Calculated properties

At the r²SCAN, against HSE06's band edges level, Co replacing Al in triclinic Y4Al4O11 (P1) shows a defect's donor level, below the conduction-band bottom of 2.45 eV, a defect's acceptor level, above the valence-band top of 0.47 eV, a defect's deepest level, from the nearer band edge of 0.78 eV, a peak of the defect's emission of 1.00 eV and a defect's classical barrier to capture of 0.26 eV.
At the r²SCAN, against HSE06's band edges level, N replacing O in cubic MgO2 (Pa-3) shows a defect's donor level, below the conduction-band bottom of 4.60 eV, a defect's deepest level, from the nearer band edge of 2.94 eV, a defect's acceptor level, above the valence-band top of 2.94 eV, a defect's classical barrier to capture of 0.19 eV and a peak energy of the acceptor's emission of 1.27 eV.
According to r²SCAN, against HSE06's band edges, a Li interstitial in tetragonal Y3Si6N11 (P4bm) has a defect's donor level, below the conduction-band bottom of 0.51 eV and a defect's deepest level, from the nearer band edge of 0.51 eV.
At the r²SCAN, against HSE06's band edges level, W replacing Si in 4H-SiC shows a defect's donor level, below the conduction-band bottom of 1.34 eV and a defect's deepest level, from the nearer band edge of 1.34 eV.